crystal; case; method; remark; infrared band strength per cell, summed over the two in-plane axes [km/mol]
α-cristobalite SiO2(101) with 4.9 single silanols per nm²; band of the bend of OH bonded to Hf and Si (one mode per cell) at the reacting site after the step Hf-O-H* + SiMe3(NMe2) → Hf-O-SiMe3* + HNMe2 (earlier: HfCl4 binds at O-H and loses Cl as HCl, then H2O replaces the grafted group's Cl with OH, releasing HCl (three times)), 1.6 nm² cell; PBEsol; "not checked against measurements; another conformer than in r2SCAN+rVV10; a dipole slope is far from the other methods'; the product may have lower forms; rough, from few k-points"; 310